First-principles data

[DFT-PBEsol] orthorhombic intermetallic VIr5 [Cmmm, No. 65] (remark: doubtful: it relaxed to a cell whose proportions differ from the given one's by over 8%): density of states within about 0.4 eV of the Fermi level = 0.736 states/eV per atom
[r2SCAN+rVV10] orthorhombic intermetallic V2NiPt2Pd [Pmm2, No. 25]: density of states within about 0.4 eV of the Fermi level = 0.751 states/eV per atom
[WC] LaCd2 [P6/mmm]: density of states within about 0.4 eV of the Fermi level = 0.790 states/eV per atom
[mBEEF] trigonal W3VSi2C6 [P3m1, No. 156]: density of states within about 0.4 eV of the Fermi level = 0.476 states/eV per atom
[HSE12s] monoclinic scandium sulfide (Sc3S4) [C2/m, No. 12]: density of states within about 0.4 eV of the Fermi level = 0.231 states/eV per atom
[DFT-HSE06] monoclinic yttrium chromium nitride (Y2CrN) [C2/m, No. 12]: density of states within about 0.4 eV of the Fermi level = 0.386 states/eV per atom, spin polarisation near the Fermi level = -2.41 %, largest spin moment on one atom = 4.377 μB
[DFT-r2SCAN] monoclinic copper gold antimonide (CuAu3Sb8) [C2/m, No. 12]: density of states within about 0.4 eV of the Fermi level = 0.398 states/eV per atom, highest zone-centre vibration of the computed cell = 172.8 cm⁻¹, energy of mixing from CuSb2 and AuSb2 in the Pnnm structure = -3.412 meV/atom
[DFT-PBEsol] tetragonal intermetallic CuNi2Co [P4/mmm, No. 123]: density of states within about 0.4 eV of the Fermi level = 1.350 states/eV per atom, spin polarisation near the Fermi level = -68.84 %, highest zone-centre vibration of the computed cell = 299.1 cm⁻¹, largest spin moment on one atom = 1.681 μB
[r2SCAN+SOC] Ba2SrLa3Ca6 [I4mm], +3% biaxial strain in the (110) plane: density of states within about 0.4 eV of the Fermi level = 1.445 states/eV per atom, energy relative to the unstrained cell = 5.497 meV/atom, mean in-plane stress, positive in tension = 0.654 GPa
[DFT (LDA)] TiVMoSnS8 [P2/m]: density of states within about 0.4 eV of the Fermi level = 0.592 states/eV per atom, spin polarisation near the Fermi level = 26.49 %, largest spin moment on one atom = 0.961 μB
[HISS] Hf2FeCoAl8 [I4/mmm]: density of states within about 0.4 eV of the Fermi level = 0.282 states/eV per atom, spin polarisation near the Fermi level = 5.05 %, largest spin moment on one atom = 1.776 μB
[r2SCAN+D4] La6P2Se3S [C2]: density of states within about 0.4 eV of the Fermi level = 0.456 states/eV per atom, energy of mixing from La3PSe2 and La3PS2 in the Immm structure = 2.890 meV/atom
[DFT-HSE06] orthorhombic CuCN2 [Cmcm, No. 63] (remark: doubtful: it relaxed to a cell whose proportions differ from the given one's by over 8%): density of states within about 0.4 eV of the Fermi level = 0.233 states/eV per atom, highest zone-centre vibration of the computed cell = 2030 cm⁻¹
[AM05] hexagonal intermetallic WAl5 [P6_322, No. 182]: density of states within about 0.4 eV of the Fermi level = 0.185 states/eV per atom
[DFT-PBEsol] Fe5Ge [C2/m]: density of states within about 0.4 eV of the Fermi level = 0.851 states/eV per atom, spin polarisation near the Fermi level = -8.18 %, highest zone-centre vibration of the computed cell = 304.2 cm⁻¹, largest spin moment on one atom = 2.413 μB
[HSE12s+SOC] ZrTaSn2S8 [C2/m]: density of states within about 0.4 eV of the Fermi level = 0.222 states/eV per atom